Calculated properties

Q: What does LDA give for Hf3ZrS4Se4 (space group P3m1) (+2.4% biaxial strain in the (0001) plane, other dimensions held)?
A: The calculated band gap is 0.6 eV.

Task: estimate the PBE+D3(BJ) result for copper(I) chloride (space group I4_1/amd).
Answer: calculated band gap 1.4 eV
In the lab, CuCl (F-43m) shows a band gap of 3.3 eV (at the zone centre).